Simulation summary

We ran r2SCAN+rVV10 on a bromine-for-sulfur substitution in CsLiFeS$_2$ (Cmme) (1 of 12 replaced) and found that its total magnetization of the cell is 23 μ_B and its maximum local spin moment is 3.372 μ_B.

We ran r²SCAN on a lead-for-indium substitution in ScInS$_2$ (R$\bar{3}$m) (1 of 7 replaced) and found that its total magnetization of the cell is 1.001 μ_B and its maximum local spin moment is 0.192 μ_B.

When a neutral lead antisite on the selenium site (next to 6 Sn) in Pb$_3$Sn$_3$S$_4$Se$_2$ (P3m1) (36 atoms/cell) is calculated with GGA-PBEsol (remark: doubtful), the total magnetization of the cell is 0.394 μ_B and the maximum local spin moment is 0.046 μ_B.

We ran GGA-PBEsol on a neutral interstitial fluorine atom in SrPtWO$_6$ (P312) (27 atoms/cell) and found that its total magnetization of the cell is 1 μ_B and its maximum local spin moment is 0.303 μ_B.

We ran HSE06 on a neutral vacancy on the chlorine sublattice in a sheet of AsSeCl (36 atoms/cell) (remark: doubtful) and found that its total magnetization of the cell is 1 μ_B.

When V substituting for Cd in chalcopyrite CdGeP2 (I-42d) (25% V) is calculated with r²SCAN, the total magnetization of the cell is 3 μ_B and the maximum local spin moment is 2.257 μ_B.

When a neutral vacancy on the nitrogen sublattice (site 8 of 8) in In$_3$GaAl$_4$N$_8$ (Cm) (32 atoms/cell) is calculated with r²SCAN (remark: doubtful: the moment doesn't fit the electron count, so bands are partly filled on this k-mesh), the total magnetization of the cell is 0.562 μ_B and the maximum local spin moment is 0.018 μ_B.

We ran LDA on a neutral vacancy on the sodium sublattice in CsNa$_2$H$_2$F (Immm) (30 atoms/cell) (remark: doubtful) and found that its total magnetization of the cell is 0.000 μ_B and its maximum local spin moment is 0.000 μ_B.